compound & space group & theory & result \\
\hline
ZrTiSn & P4/nmm & r2SCAN & n(Zr 4d) per atom summed over filled states 3.1; DOS-weighted average of E − E_F over occupied Zr 4d states -1.63 eV; n(Ti 3d) per atom summed over filled states 2.9; DOS-weighted average of E − E_F over occupied Ti 3d states -1.43 eV; n(Sn 5s) per atom summed over filled states 1.3; DOS-weighted average of E − E_F over occupied Sn 5s states -8.02 eV \\
AgSeO3 & P2_1/m & r2SCAN+rVV10 & n(Ag 4d) per atom summed over filled states 9.7; DOS-weighted average of E − E_F over occupied Ag 4d states -2.40 eV; n(Se 4p) per atom summed over filled states 1.9; DOS-weighted average of E − E_F over occupied Se 4p states -5.93 eV; n(O 2p) per atom summed over filled states 4.8; DOS-weighted average of E − E_F over occupied O 2p states -3.84 eV \\
LaGdS2 & R-3m & r2SCAN & n(S 3p) per atom summed over filled states 4.5; DOS-weighted average of E − E_F over occupied S 3p states -4.93 eV \\
C5H7Cl3O & P2_1/c & r2SCAN+rVV10 & n(Cl 3p) per atom summed over filled states 5.1; barycentre of the filled part of the Cl 3p band referenced to the valence band edge E_v -2.99 eV \\